DFT results

When Bi on Ge's site in diamond-cubic Ge (space group Fd-3m) (with the pure elements as reservoirs) is calculated with r2SCAN with HSE06 band edges (remark: an unsure finite-size correction; not checked against measurements), the defect formation enthalpy with the Fermi energy at midgap is 1.27 eV and the energetically most favorable charge state, Fermi level halfway between VBM and CBM is 1 e.

When the surface reaction MoO₂F₂* + Al* ⟶ MoO₂F* + AlF* on the Mo(110) slab is calculated with r2SCAN+rVV10//rev-vdW-DF2 (remark: the same calculation in rev-vdW-DF2 missed its lab check), the Ea relative to separately adsorbed reactants is 0.10 eV.

When the silicon vacancy in sinoite (disilicon dinitride oxide) (total magnetic moment 1 μB for q = +1 and 0 μB for q = 0) is calculated with r2SCAN meta-GGA (remark: from an extrapolated curve; such values missed their lab check), the reorganisation energy λ for q = +1, starting at the q = 0 equilibrium geometry is 0.72 eV and the Huang–Rhys factor on the q = +1 potential energy surface, starting from the q = 0 structure is 14.

We ran r2SCAN on r2SCAN+rVV10 geometries on a Cl atom (in Cl5Si2; bonded to Si; one of 5 alike) of the adsorbed product of the step O-H* + Si2Cl6 → O-Si(SiCl3)Cl2* + HCl (SiCl3 = trichlorosilyl) on amorphous InGaZnO4 with 6.9 OH per nm² (coverage 0.86 per nm²) (remark: one small patch, and a learned potential made the glass; the surface is metastable, as it has a lower form; the product may have lower forms) and found that its Bader effective charge of chlorine in the ground state is -0.73 e, its Bader charge of Cl with the core hole (hole charge included) is 0.02 e, its increase in the adsorbate's Bader electron population with the core hole (an overestimate of the charge transfer) is 0.10 and its highest minus lowest initial-state Cl 2p3/2 core-level shift (CLS) among like atoms is 0.21 eV.